Calculated properties

HSE06 gives Ti6AlGa2N3 (C2/c) (remark: doubtful: it includes the strain energy of another functional's geometry) an E − E(C2/m order, 67% unlike pairs) of 0.002 meV atom⁻¹.
RPA@r2SCAN predicts that HfSiGe2O8 (P-1) (P-1 order with 67% unlike pairs) has an E − E(C2/m order, 67% unlike pairs) of 17.82 meV atom⁻¹.